Computed values

triclinic BaCo2(P2O7)2 [#2]; r²SCAN+U shifted to the HSE06 gap; optical absorption edge at 1 μm⁻¹ (direct transitions only): 2.96 eV; theoretical absorption onset relative to the band gap: 0.00 eV; optical absorption edge at 10 μm⁻¹ (direct transitions only): 3.07 eV; coefficient of direct absorption for 589 nm light: 0.00 per μm; theoretical maximum power conversion efficiency of a 0.5 μm thick solar cell from direct absorption: 5.1 %
triclinic MgGe2O5 [#2]; r²SCAN shifted to the HSE06 gap; optical absorption edge at 1 μm⁻¹ (direct transitions only): 5.06 eV; theoretical absorption onset relative to the band gap: 0.40 eV; optical absorption edge at 10 μm⁻¹ (direct transitions only): 5.97 eV; coefficient of direct absorption for 589 nm light: 0.00 per μm; theoretical maximum power conversion efficiency of a 0.5 μm thick solar cell from direct absorption: 0.0 %
monoclinic Rb4BeBr6 [#8]; r²SCAN+rVV10 shifted to the HSE06 gap; optical absorption edge at 1 μm⁻¹ (direct transitions only): 5.21 eV; theoretical absorption onset relative to the band gap: 0.12 eV; optical absorption edge at 10 μm⁻¹ (direct transitions only): 6.61 eV; coefficient of direct absorption for 589 nm light: 0.00 per μm; theoretical maximum power conversion efficiency of a 0.5 μm thick solar cell from direct absorption: 0.0 %
trigonal La6Al2GeS14 [#143]; r²SCAN shifted to the HSE06 gap; optical absorption edge at 1 μm⁻¹ (direct transitions only): 3.30 eV; theoretical absorption onset relative to the band gap: 0.35 eV; optical absorption edge at 10 μm⁻¹ (direct transitions only): 3.80 eV; coefficient of direct absorption for 589 nm light: 0.00 per μm; theoretical maximum power conversion efficiency of a 0.5 μm thick solar cell from direct absorption: 2.2 %